Computed values

Q: What does LDA give for titanium-doped ZrO₂, antipolar orthorhombic phase (Pbca), dopant concentration 6.25% of cation sites (lattice-matched to the polar phase's (111) plane under 0% biaxial strain, own minimum-energy orientation, cation disorder from a single Zr₃₀Ti₂O₆₄ SQS) (remark: not checked against measurements)?
A: The pseudocubic short-axis length is 4.974 angstrom, the pseudocubic lattice parameter b_pc, with a_pc ≤ b_pc ≤ c_pc is 5.016 angstrom and the max(a_pc, b_pc, c_pc) is 5.198 angstrom.

Q: What does GGA-PBEsol give for t-ZrO₂:Al (P42/nmc) with 18.8% Al on the cation sublattice and 4.69% charge-compensating V_O on the O sublattice (no applied stress, one SQS realization with cell contents Zr₂₆Al₆O₆₁) (remark: not checked against measurements; the tetragonal cell is distorted, and is tetragonal only on average)?
A: The pseudocubic short-axis length is 5.005 angstrom, the pseudocubic lattice parameter b_pc, with a_pc ≤ b_pc ≤ c_pc is 5.058 angstrom and the max(a_pc, b_pc, c_pc) is 5.154 angstrom.

Task: estimate the r2SCAN+rVV10 result for monoclinic (P21/c) Hf₀.₅Zr₀.₅O₂ with Sc on 6.25% of cation sites and F on 3.12% of anion sites (no applied stress, one SQS realization with cell contents Hf₁₅Zr₁₅Sc₂O₆₂F₂) (remark: not checked against measurements).
Answer: pseudocubic short-axis length 5.115 angstrom, pseudocubic lattice parameter b_pc, with a_pc ≤ b_pc ≤ c_pc 5.197 angstrom and max(a_pc, b_pc, c_pc) 5.283 angstrom

Task: estimate the LDA result for antipolar orthorhombic (Pbca) Hf₀.₅Zr₀.₅O₂ doped with 6.25 cat.% La, charge-compensated by oxygen vacancies on 1.56% of the O sites (lattice-matched to the polar phase's (001) plane under 0% biaxial strain, own minimum-energy orientation, cation disorder from a single Hf₁₅Zr₁₅La₂O₆₃ SQS) (remark: not checked against measurements).
Answer: pseudocubic short-axis length 5.022 angstrom, pseudocubic lattice parameter b_pc, with a_pc ≤ b_pc ≤ c_pc 5.048 angstrom and max(a_pc, b_pc, c_pc) 5.225 angstrom